[LDA] MoS4Ta (Pmma), two-dimensional crystal, thickness of 2 layers: DOS near EF (about ±0.2 eV) = 0.474 states/eV per atom
[PBEsol] AuBi2Sb (R-3m), (11-20) face, 10.7 Å thin film (remark: doubtful): DOS near EF (about ±0.2 eV) = 0.449 states/eV per atom
[PBEsol] Y2Pt6P (R-3m), (0001) surface, 11.3 Å film: DOS near EF (about ±0.2 eV) = 0.230 states/eV per atom
[rVV10] Pd2Ni6N, (111) film, about 8 Å thick (on the ordered crystal's own axes): DOS near EF (about ±0.2 eV) = 1.412 states/eV per atom
[PBEsol] Sc6SiTe5 (C2/m), (010) face, 6.1 Å thin film: DOS near EF (about ±0.2 eV) = 0.568 states/eV per atom
[r2SCAN+SOC] BaFeP (P4/nmm), (100) face, 5.7 Å thin film: DOS near EF (about ±0.2 eV) = 0.536 states/eV per atom, largest atomic spin magnetic moment = 2.739 μ_B, maximum magnitude of the site-projected orbital moment = 0.045 μ_B
[HSE06] Co2Hf3Rh (P4/mmm), (101) face, 11.9 Å thin film: DOS near EF (about ±0.2 eV) = 0.320 states/eV per atom, degree of spin polarisation around EF = 34.39 %, largest atomic spin magnetic moment = 1.750 μ_B
[optB86b-vdW] Ti2TaSi6 (C222): DOS near EF (about ±0.2 eV) = 0.300 states/eV per atom
[LDA] VMn2Zn (P4/mmm), (110) surface, 4.1 Å film (remark: doubtful): DOS near EF (about ±0.2 eV) = 1.110 states/eV per atom, degree of spin polarisation around EF = -43.72 %, largest atomic spin magnetic moment = 2.178 μ_B
[HSE03] AsFe3 (P63/mmc), (0001) face, 4.2 Å thin film: DOS near EF (about ±0.2 eV) = 0.478 states/eV per atom, degree of spin polarisation around EF = -24.42 %, largest atomic spin magnetic moment = 3.258 μ_B
[vdW-DF-C09] CaZn5Zr4 (P4/mmm), (101) face, 9.9 Å thin film: DOS near EF (about ±0.2 eV) = 0.918 states/eV per atom
[PBEsol] Ra2YMoO6 (Fm-3m): DOS near EF (about ±0.2 eV) = 0.347 states/eV per atom, arithmetic mean of the Voigt and Reuss shear moduli = 81.84 GPa, modulus of elasticity (Hill average) = 207.5 GPa, elastic stiffness coefficient c11 = 287.0 GPa, elastic stiffness coefficient c12 = 80.12 GPa, elastic stiffness coefficient c44 = 69.94 GPa
[HSE06] Mn2SiTa (Fm-3m): DOS near EF (about ±0.2 eV) = 0.439 states/eV per atom, degree of spin polarisation around EF = -100 %, largest atomic spin magnetic moment = 0.773 μ_B
[HSEsol] Al6CuLa2Si4 (R-3m), (10-11) face, 3.6 Å thin film: DOS near EF (about ±0.2 eV) = 0.339 states/eV per atom
[HSE06] As5HfLa4 (I4), (100) face, 18.8 Å thin film (remark: doubtful): DOS near EF (about ±0.2 eV) = 0.242 states/eV per atom
[WC] HfIr2Y (P4/mmm): DOS near EF (about ±0.2 eV) = 0.638 states/eV per atom, Fermi velocity averaged over the Fermi surface = 3.689 10⁵ m/s
[r2SCAN] Fe4Ni3 (R3m), (11-20) face, 3.7 Å thin film: DOS near EF (about ±0.2 eV) = 0.652 states/eV per atom, degree of spin polarisation around EF = -58.47 %, largest atomic spin magnetic moment = 3.185 μ_B
[PBEsol] CrNi2 (I4/mmm), (001) face, 21.3 Å thin film: DOS near EF (about ±0.2 eV) = 1.185 states/eV per atom
[HSE12s] ZrTaAlC (P63mc), (10-10) surface, 10.9 Å film: DOS near EF (about ±0.2 eV) = 0.504 states/eV per atom
[HSE12s] La3Pt3Ni (Imm2), (100) surface, 10.1 Å film: DOS near EF (about ±0.2 eV) = 0.488 states/eV per atom
[HSE06] Sr2PdAg (Fm-3m), (110) surface, 10.6 Å film: DOS near EF (about ±0.2 eV) = 0.408 states/eV per atom
[r2SCAN] Ge2MoZr2 (P4/mbm), (100) face, 10.2 Å thin film: DOS near EF (about ±0.2 eV) = 0.795 states/eV per atom
[r2SCAN] ordered Hf0.6Ti0.4C (Immm), (010) face, 9.0 Å thin film: DOS near EF (about ±0.2 eV) = 0.157 states/eV per atom
[HISS] CuGe2MnSr (I-4m2), (100) face, 8.4 Å thin film: DOS near EF (about ±0.2 eV) = 0.248 states/eV per atom, degree of spin polarisation around EF = 80.38 %, largest atomic spin magnetic moment = 4.239 μ_B